First-principles data

compound  space group  system  theory  result
ordered Mg0.75Cd0.25B2  P6/mmm  -  vdW-DF-cx  theoretical band gap 0.0 eV
D019 WCo3  P63/mmc  +3% biaxial strain in the (10-10) plane  BEEF-vdW  total magnetic moment per atom 0.3 Bohr magnetons per atom